When a bismuth substitutional on selenium in a sheet of Th2S2SeH2 (1 in every 4 substituted) is calculated with HSE12 (remark: doubtful: differences from other cells or methods may come from unequal k-meshes, smearings or other settings), the computed maximum gap around the Fermi energy is 2.318 eV and the computed ε(lowest unoccupied) − ε(highest occupied) is 0.646 eV.

We ran r2SCAN+SOC on the (001) surface of AgAl3 in P4/nmm (15.8 Å film) and found that its DOS near EF (about ±0.2 eV) is 0.345 states/eV per atom.

We ran HSE06 on the (100) surface of HfNi2Cu in I4/mmm (5.6 Å film) and found that its computed band-gap energy is 0.00 eV.

When a neutral interstitial hydrogen atom in Ba2HgAsBi in Cc, No. 9 (30-atom supercell, referenced to the pure elements) is calculated with r2SCAN, the defect formation energy is 0.71 eV.

When the AlAgCo2 (11-20) surface in P-6m2, No. 187 (6.7 Å thick film) is calculated with HSE06, the computed band-gap energy is 0.00 eV.

We ran r2SCAN on a zirconium substitutional on vanadium in wolframite-type VInO4 (1 in every 4 substituted) and found that its M_tot per cell is 1 Bohr magnetons and its maximum local spin moment is 0.423 Bohr magnetons.

When Ga2Co2Y in I4/mmm, No. 139 is calculated with r2SCAN, the formation energy per atom is -0.37 eV atom⁻¹.

We ran r2SCAN on an indium substitutional on tin (6-fold site) in Sn4Rh6La in P-6m2, No. 187 (In doping level: 25%) and found that its DOS near EF (about ±0.4 eV) is 0.523 states/eV per atom.

We ran r2SCAN on a neutral missing magnesium atom in AgY3Mg2 in P4/mmm, No. 123 (24-atom supercell, referenced to the pure elements) and found that its defect formation energy is 1.66 eV.

When a neutral Al-on-Mn antisite (next to 6 Mn) in Hf2NbMn8Al in P3m1 (36-atom cell) is calculated with r2SCAN (remark: doubtful), the mean radial displacement of the defect's first coordination shell (positive outward) is 0.029 Å and the max. displacement of host atoms is 0.049 Å.

We ran HSE06 on a neutral zinc-on-nitrogen antisite defect (next to 4 Li, 3 Mg and 1 Zn) in ZnMgLi2N2 in R3m, No. 160 (24-atom supercell) and found that its computed ε(lowest unoccupied) − ε(highest occupied) is 0.000 eV and its maximum local spin moment is 0.205 Bohr magnetons.

We ran HISS+SOC on ScCa2SbO6 in P21/c, No. 14 and found that its computed Eg (direct) is 7.050 eV.

When the NbY4N5 (110) surface in I4, No. 79 (10.6 Å thick film) is calculated with PBEsol, the surface energy γ is 1.85 J m-2.

We ran SevenNet-l3i5 (machine-learned potential) on a neutral In vacancy in Ti6InBi in Pm-3 (32-atom cell, from the pure elements) and found that its defect formation energy is 2.62 eV.

We ran BEEF-vdW on the HfBa2Se4 (100) surface in I4/mmm, No. 139 (12.8 Å thick film) and found that its VBM depth below vacuum is 4.66 eV.

We ran HSE06 on the (100) surface of Pb4GeTe5 in I4 (15.0 Å film) and found that its E_vac − E_CBM is 3.57 eV.

When an antimony substitutional on germanium (site 1 of 5) in Ge5Si7 in Pm, No. 6 (1 in every 10 substituted) is calculated with HSE06 (remark: doubtful: it includes the strain energy of another functional's geometry), the energy of substitution is 1.19 eV.

We ran MACE-MPA-0 (machine-learned potential) on Sn substituting for V in VTe2 in P-3m1 (1 in 9) (remark: doubtful: it includes the strain energy of another functional's geometry) and found that its energy of substitution is 0.46 eV.

When Hf substituting for Cu in La2CuO4 in Cmce (1 in 4) is calculated with r2SCAN, the DOS near EF (about ±0.4 eV) is 0.106 states/eV per atom.

We ran r2SCAN on the NpSi (001) surface in Cmcm, No. 63 (17.0 Å thick film) and found that its surface energy γ is 1.44 J m-2.

When a (110) film of MgLaNiAl (about 8 Å thick (on the ordered crystal's own axes)) is calculated with r2SCAN, the DOS near EF (about ±0.2 eV) is 0.689 states/eV per atom.

We ran PBEsol on the (101) surface of Ti5GeSb2 in I4/mcm (9.2 Å film) and found that its work function is 3.91 eV.

We ran PBEsol on MgSn3PbSe5 in Cm and found that its formation energy per atom is -0.60 eV atom⁻¹.

We ran OFR2 on the Sc5SeS5 (010) surface in P-1, No. 2 (10.9 Å thick film) and found that its work function is 3.38 eV.